DFT results

formula	symmetry	system	method	remark	result
clean Si(100) (p(2×2), buckled dimers)	-	one impact of a neutral 25 eV Kr atom, arriving at 90° to the surface plane, directed at a point 0.1 Å from the highest silicon atom, line of approach 0.10 Å from top Si and 1.82 Å from Si 1.4 Å down from the top, target at 0 K, depths beneath the host's outermost atom, negative toward the vacuum	r2SCAN molecular dynamics	one trajectory, not a mean	kinetic energy of the slab (at 69.8 fs) 9.96 eV; kinetic energy of the slab (at 121.3 fs) 6.39 eV; kinetic energy of the slab (at 205.3 fs) 8.24 eV; kinetic energy of the slab (at 304.3 fs) 6.56 eV; kinetic energy of the slab (at 358.3 fs) 6.64 eV; kinetic energy of the slab (at 400.3 fs) 5.44 eV
3-atom indium nucleus on the clean RuAl(110) surface	-	lowest-energy structure found, unreacted with the surface	r2SCAN+rVV10	this method missed its lab check; the program warned about an electronic state; the slab's magnetism may be an artefact	binding energy per atom against isolated adatoms (positive if bound) 0.04 eV; energy to detach one atom as an isolated adatom 0.05 eV; binding energy per atom against free atoms (positive if bound) 3.56 eV
4H-SiC	P63mc	Sc on Si's site next to interstitial C, 4H polytype, charge 0, spin 1/2, on the quasi-cubic site of Si, about Cs symmetry, nucleus: Si with 4 C at 1.75 to 1.86 Å, 2.82 Å from the atom with the most spin	HSE06	the isotropic part lacks core polarization	principal ²⁹Si hyperfine value (smallest in size) -70.5 MHz; principal ²⁹Si hyperfine value (middle in size) -71.3 MHz; principal ²⁹Si hyperfine value (largest in size) -109 MHz
indium gallium zinc oxide (ZnInGaO4)	R3m	P substituting for Ga, ordered structure, +2 charge state	PBEsol (partly with r2SCAN force constants) + T-matrix	not checked against measurements; the defect's scattering is probably a little low; a charged defect's resonance can depend on the cell's size; the real, disordered material conducts heat much less well	lowest resonant phonon-scattering frequency (sharp or broad, from the scattering phase shifts) 4.3 THz
polar orthorhombic (Pca21) Hf0.5Zr0.5O2 with Y on 12.5% of the cation sites and compensating vacancies on 3.12% of the O sites	-	(111) film at +2% biaxial strain, one quasi-random Hf14Zr14Y4O62 cell, uniform polarization reversal with oxygen crossing the cation planes, through Pbcm	PBEsol	not checked against measurements; the polar phase is strongly distorted	switching barrier 180.7 meV per formula unit; energy of the reversed state relative to the start, with the dopants left in place 16.3 meV per formula unit; spontaneous polarization (half the charge switched along c) 73.9 μC/cm²
reaction Ni(CH2CHCH2)(Cp)* → Ni(CH2CHCH2)* + (Cp)* on Si-terminated NiSi2(111) precovered with 5.2 CH3 per nm²	-	surface cell area 1.15 nm²	harmonic transition-state theory on rev-vdW-DF2	this method missed its lab check on clean surfaces' barriers; DFT didn't follow the whole path; may be too fast, as any rise to the separated fragments isn't counted	log10 of the forward rate constant in s⁻¹ (200 °C) 6.6; log10 of the forward rate constant in s⁻¹ (300 °C) 7.9; log10 of the forward rate constant in s⁻¹ (400 °C) 8.9; log10 of the reaction probability per collision from the gas (300 °C, if the layer doesn't block it) -5.4
Gd_Hf point defect in Pca21-Hf0.5Zr0.5O2, located at the 90° domain wall (head-to-tail configuration, wall plane (011))	-	a twin that exchanges b and c, by the operation (a,c,b), cations ordered in planes that alternate along a, charge -1, defect at (0, 0, 0) of the non-polar parent's cell, one defect per 75 Å² of wall, wall moving with oxygen staying in its cation tetrahedron	LDA on r2SCAN+rVV10 geometries	not checked against measurements	barrier for the same area of wall without the defect 0.088 eV
anatase titanium dioxide	I4_1/amd	Mg substituting for Ti complexed with a H interstitial defect, charge -1, C1 but nearly Cs symmetry, local vibrational mode: the highest of 2, mainly a stretch of O-H	r2SCAN	-	share of the mode's kinetic energy (on the defect's H) 0.94; share of the mode's kinetic energy (on an O 0.97 Å from the defect's H) 0.06; angle of the motion from the c axis (for the defect's H) 83 degrees
unmodified titanium (0001)	-	ordered monolayer of the amine C18H39N (R-NH2 → RNH2*, R = octadecyl), 5.39 molecules/nm², 2 per cell	rev-vdW-DF2	this kind of calculation missed its lab check; r2SCAN+rVV10's magnetism here may be an artefact; without spin, though the layer may be magnetic	monolayer thickness (from the uncoated surface's top atom to the molecules', not counting H) 24.3 Å
interstitial B in the subsurface of Al/Co-terminated CoAl(110)	-	energetically most favourable site up to 2.15 Å into the slab, at 1.5 B atoms per square nanometre	RPBE on rescaled rev-vdW-DF2 geometries	the same calculation in rev-vdW-DF2 missed its lab check on pure metals; run without spin, though it may be magnetic; a host atom moved far off its site	absorption energy (B taken from gaseous BH3 minus 3/2 H2, negative if exothermic) -0.12 eV; energy relative to B on the surface 0.57 eV
non-crystalline GeS2	-	one Ne atom	PBE0-D3(BJ) on r2SCAN+rVV10 geometries	not checked against measurements; a learned potential made the glass; in some cells a lower site may be missing	solution energy at the lowest site (from the free gas, negative if bound, median over 5 cells) -0.06 eV
zinc-blende ZnS	-	N substituting for S, μ_tot(q = 0) = 1 μB, μ_tot(q = -1) = 0 μB	HISS + one-dimensional multiphonon theory with HSE06 coupling	one vibration describes it poorly; other routes probably dominate; such values missed their lab check badly, and real capture can be far faster	direct multiphonon capture cross-section at 300 K (electron capture at charge 0) 1.3e-24 cm²
Ti2AlC	P6_3/mmc	Y diffusing by the vacancy mechanism, on the Al sublattice, in a pair with one Al vacancy	r2SCAN	not checked against measurements	solute-vacancy binding energy (positive if they attract) -0.02 eV
HfO2	Pca21	N on O's site next to Sr on Hf's site, in its lowest form at each charge	HSE06	not checked against measurements	relaxation volume (charge -1, Fermi level at the valence band top) 13.8 Å³; relaxation volume (charge -1, Fermi level at the conduction band bottom) 12.4 Å³; slope of the formation energy with tensile biaxial strain in the (001) plane (charge -1, Fermi level at the valence band top) -200 meV/%; slope of the formation energy with tensile strain under uniaxial stress along [100] (charge -1, Fermi level at the valence band top) -74 meV/%
amorphous 1:3:6 indium-gallium-zinc oxide	-	O atom (bonded to 1 Ga and 2 Zn; 2.46 Å from the defect) at an O vacancy holding one H (charge +1; as H on metal; the missing O was bonded to 2 Ga and 2 Zn; nearest metals Zn at 1.8 Å, Ga at 1.9 Å, Ga at 2.4 Å, Zn at 2.4 Å and Ga at 3.5 Å)	HSE06 on r2SCAN geometries	such values missed their lab check; a learned potential made the glass	quadrupole coupling C_Q of ¹⁷O 4.03 MHz
hydroxylated α-Al2O3(0001) with 15.3 bridging OH per nm²	-	reaction O-H* + Ge2H6 → O-GeH3* + GeH4 (first ligand exchange; GeH3 = germyl), 1.37 nm² supercell	HSE06-D3(BJ)//r2SCAN+rVV10	r2SCAN+rVV10 missed its lab check on barriers	activation barrier (from the adsorbed state) 1.88 eV; transition-state energy (relative to the separated reactants) 1.36 eV; reverse barrier (from the adsorbed products) 1.60 eV; overall barrier (largest rise from any state to a later one, desorption included) 1.88 eV